DFT results

amorphous HfO2 with 6.7 OH per nm², methoxo(methyl)bis(methylcyclopentadienyl)hafnium adsorbed on a full inhibitor layer of ethanol (bound by EtOH + OH* → C2H5O* + H2O; 5.9 per nm²), 1.19 nm² cell, gas at 10 Pa | transition-state theory on r2SCAN+rVV10 (remark: not checked against measurements; one patch of a glass that a learned potential made; with estimated vibrations) | log10 of the equilibrium fractional coverage by the intact molecule, ignoring reactions (250 °C): -7.7
pristine TiN(100), MoO2Cl2 adsorbed on a full inhibitor layer of methanesulfonic acid (bound by MeSO3H → CH3SO3* + ½ H2; 5.6 per nm²), supercell area 1.78 nm², p<sub>gas</sub> = 10 Pa | transition-state theory on optB88-vdW//r2SCAN+rVV10 (remark: not checked against measurements; its electronic state is in doubt; with estimated vibrations) | log10 of the equilibrium fractional coverage by the intact molecule, ignoring reactions (400 °C): -9.5
W (110), bare, tris(tert-butoxy)(hydroxy)silane adsorbed on a full inhibitor layer of (dimethylamino)trimethylsilane (bound by SiMe3(NMe2) → SiC5H14N* + ½ H2; 2.0 per nm²), less one molecule per cell,, supercell area 1.48 nm², p<sub>gas</sub> = 10 Pa | transition-state theory on optB88-vdW//r2SCAN+rVV10 (remark: not checked against measurements; with estimated vibrations) | log10 of the equilibrium fractional coverage by the intact molecule, ignoring reactions (250 °C): -0.6
a-Al<sub>2</sub>O<sub>3</sub> (7.2 OH/nm²), GaCl3 adsorbed on a full inhibitor layer of aniline (bound by aniline + OH* → C6H6N* + H2O; 4.5 per nm²), supercell area 1.11 nm², p<sub>gas</sub> = 10 Pa | transition-state theory on r2SCAN+rVV10 (remark: not checked against measurements; one patch of a glass that a learned potential made; the slab has a lower form; with estimated vibrations) | log10 of the equilibrium fractional coverage by the intact molecule, ignoring reactions (250 °C): -9.4